Calculated properties

ZrTa2Al4 (space group I4/mmm), neutral Ta vacancy, 28-atom cell, from the pure elements; r2SCAN meta-GGA; defect formation energy 2.75 eV
Ti2PtCu (space group P4/mmm), neutral Cu vacancy, 32-atom cell, from the pure elements; PET-OMat-S (machine-learned potential); defect formation energy 1.62 eV
ordered Cd0.875Hg0.125S0.875Se0.125 (space group R3m, no. 160), neutral S vacancy (VS) (site 1 of 7), 48-atom supercell, elemental reference states; DFT-LDA (remark: doubtful: it includes the strain energy of another functional's geometry); defect formation energy 3.20 eV
InN3Zr4 (space group P6_3/mmc, no. 194), neutral In self-interstitial (In_i), 48-atom supercell, elemental reference states; DFT-LDA (remark: doubtful: it includes the strain energy of another functional's geometry); defect formation energy 3.15 eV
AlCr (space group Pnma, no. 62), neutral Cr vacancy (VCr) (next to 10 Al and 4 Cr), 32-site supercell, μ_Al at the Al-rich limit; DFT (PBEsol) (remark: doubtful); defect formation energy 1.85 eV
CN4Nb4Ta (space group I4mm, no. 107), neutral Nb vacancy (VNb) (site 1 of 4), 50-atom supercell, elemental reference states; DFT (PBEsol); defect formation energy 1.41 eV
ordered Ta0.0625Nb0.9375 (space group Cmmm, no. 65), neutral Nb vacancy (VNb) (site 5 of 7), 32-site supercell, μ_Nb at the Nb-rich limit; r2SCAN+SOC (remark: doubtful: it includes the strain energy of another functional's geometry); defect formation energy 3.06 eV
TiAl2 (space group P63/mmc), neutral Al vacancy (site 2 of 2), 36-atom cell, Ti-rich; optB88-vdW (remark: doubtful: it includes the strain energy of another functional's geometry); defect formation energy 0.22 eV
Y2Ir4CuP3 (space group P-4m2), neutral Y vacancy, 40-atom cell, from the pure elements; r2SCAN+SOC (remark: doubtful: it includes the strain energy of another functional's geometry); defect formation energy 4.29 eV
PbSnTe2 (space group R3m, no. 160), neutral Te on the Sn site (TeSn), 28-atom supercell, elemental reference states; r2SCAN meta-GGA; defect formation energy 1.40 eV
GaZr2 (space group P6_3/mmc, no. 194), neutral Zr self-interstitial (Zr_i), 36-site supercell, μ_Ga at the Ga-rich limit; r2SCAN meta-GGA; defect formation energy 5.30 eV
C2Ge3 (space group Imm2, no. 44), neutral interstitial H (H_i), 30-site supercell, μ_Ge at the Ge-rich limit; DFT (PBEsol) (remark: doubtful: it relaxed to a cell whose proportions differ from the given one's by over 8%); defect formation energy 0.74 eV